{"compound": "Pb2STe", "space_group": "P-1", "system": "neutral Te-on-Pb antisite (next to 2 S and 4 Te), 32-atom cell", "method": "r²SCAN", "mean outward shift of the defect site's first shell of neighbours [Å]": 0.041, "largest shift of a host atom [Å]": 0.576}
{"compound": "WNi2", "space_group": "P6/mmm", "system": "(10-10) surface, film thickness 14.0 Å", "method": "AM05", "density of states within about 0.2 eV of the Fermi level [states/eV per atom]": 0.842}
{"compound": "Li2AgTlCl6", "space_group": "R3", "system": "In replacing Tl (In_Tl), 1 in every 4 substituted", "method": "SevenNet-0 (machine-learned potential)", "substitution energy [eV]": -1.79}
{"compound": "SrPt3P", "space_group": "Pm", "system": "neutral Sr-on-Pt antisite (12-fold site), 30-atom cell", "method": "r²SCAN", "largest shift of a host atom [Å]": 0.269}
{"compound": "Y5SiSe4", "space_group": "I4/m", "system": "(100) surface, film thickness 9.0 Å", "method": "MS1", "remark": "doubtful: it includes the strain energy of another functional's geometry", "surface energy [J/m²]": 0.91}
{"compound": "ordered Hf0.375Ti0.625Si", "space_group": "Pm", "system": "Sb replacing Si (Sb_Si) (site 4 of 8), 1 in every 16 substituted", "method": "r²SCAN", "lattice constant a [Å]": 6.692, "lattice constant b [Å]": 3.721, "lattice constant c [Å]": 10.24, "mean distance from the doped site to its 9 nearest neighbours [Å]": 2.746, "change in volume per atom [%]": 2.155}
{"compound": "InGeTe", "space_group": "R-3m", "system": "Al substituting for In, 1 in 8", "method": "r2SCAN+D3(BJ)", "lattice constant a [Å]": 4.180, "lattice constant c [Å]": 36.64, "mean distance from the doped site to its 4 nearest neighbours [Å]": 2.613, "change in volume per atom [%]": -1.292}
{"compound": "Ru3Co", "space_group": "P63/mmc", "method": "vdW-DF3-opt1", "calculated band gap [eV]": 0.00}
{"compound": "YGa5Al", "space_group": "P4/mmm", "system": "neutral Ga-on-Y antisite defect (Ga_Y), 28-atom cell, chemical potentials of the pure elements", "method": "MS-PBEl", "remark": "doubtful: it includes the strain energy of another functional's geometry", "formation energy [eV]": 2.38}
{"compound": "VMoCu10", "space_group": "C2/m", "method": "r²SCAN", "remark": "doubtful", "density [g/cm³]": 8.778, "mean distance to the nearest neighbour [Å]": 2.524, "lattice constant a [Å]": 7.577, "lattice constant b [Å]": 7.291, "lattice constant c [Å]": 5.684, "β of the conventional cell [°]": 109.5}
{"compound": "ordered Cs0.5K0.5ZnSb0.5P0.5", "space_group": "C2/m", "method": "optPBE-vdW", "remark": "doubtful: it includes the strain energy of another functional's geometry", "energy of mixing from CsKZn2Sb2 and CsKZn2P2 in the P-3m1 structure [meV/atom]": 20.01}
{"compound": "Zr4NbC5", "space_group": "I4/mmm", "system": "W replacing Zr (W_Zr) (site 2 of 2), doped with 25% tungsten", "method": "optB86b-vdW", "density of states within about 0.4 eV of the Fermi level [states/eV per atom]": 0.331}
{"compound": "BiTeO3I", "space_group": "P21/c", "system": "neutral Te-on-I antisite defect (Te_I), cell size N_atoms = 24", "method": "GW (G0W0@r2SCAN)", "calculated widest gap near the Fermi level [eV]": 1.778, "calculated gap between filled and empty levels [eV]": 1.609}
{"compound": "americium(III) chloride (AmCl3)", "space_group": "P63/m", "system": "(0001) surface, film thickness 8.2 Å", "method": "PBEsol+SOC", "net magnetic moment [μB per atom]": 1.41}
{"compound": "Mg6NiO8", "space_group": "Fm-3m", "method": "PBEsol+U", "volume [Å³ per atom]": 9.6}
{"compound": "CaAuSb", "space_group": "P63mc", "system": "(10-10) surface, film thickness 12.1 Å", "method": "GGA-PBEsol", "density of states within about 0.2 eV of the Fermi level [states/eV per atom]": 0.215}
{"compound": "MgLaPt", "space_group": "P4/nmm", "system": "Cd replacing Mg (Cd_Mg), 1 in every 8 substituted", "method": "PET-OMat-S (machine-learned potential)", "substitution energy [eV]": 0.03}
{"compound": "V11Ru", "space_group": "C2/m", "system": "Hf substituting for V (site 3 of 5), 1 in 22", "method": "BEEF-vdW", "remark": "doubtful: it includes the strain energy of another functional's geometry", "substitution energy [eV]": 0.93}
{"compound": "NiAs-type SnCu", "method": "HSE", "density of states within about 0.4 eV of the Fermi level [states/eV per atom]": 0.249}
{"compound": "ordered Cd0.25Hg0.75S0.5Te0.5", "space_group": "R3m", "system": "(11-20) surface, film thickness 4.4 Å", "method": "HSE", "calculated smallest direct gap [eV]": 2.145}
{"compound": "ordered UMo0.5W0.5N4", "space_group": "I4/mmm", "method": "OFR2", "formation energy [eV per atom]": -0.66}
{"compound": "Ra2PdO3", "space_group": "Immm", "system": "(001) surface, 6.7 Å film", "method": "HSE12s", "calculated smallest direct gap [eV]": 2.443}
{"compound": "ordered GaSe0.5S0.5", "space_group": "R3m", "system": "two-dimensional crystal, 2 ML", "method": "PBEsol+D3(BJ)+SOC", "remark": "doubtful", "ionization potential [eV]": 5.44}
{"compound": "YScO2", "space_group": "R-3m", "system": "(10-10) surface, film thickness 10.2 Å", "method": "r²SCAN", "mean distance to the nearest neighbour [Å]": 2.053, "distance between the film's outermost nuclei [Å]": 9.324, "shortest distance between two atoms [Å]": 1.895}